## Ba2Au6In (Fm-3m)
PET-MAD-S 1.6 (machine-learned potential) results
longitudinal speed of sound in a polycrystal: 2.798 km/s
transverse speed of sound in a polycrystal: 1.240 km/s
elastic Debye temperature: 142.2 K

## tetragonal CrFe2Cu (I4/mmm, no. 139)
PBEsol results
remark: doubtful
longitudinal speed of sound in a polycrystal: 6.208 km/s
transverse speed of sound in a polycrystal: 3.490 km/s
elastic Debye temperature: 520.3 K